## IrRu (space group P-3m1, trigonal), (10-10)-oriented surface, 7.0 Å film
MACE-MPA-0 (machine-learned potential) results
surface energy: 2.77 J/m2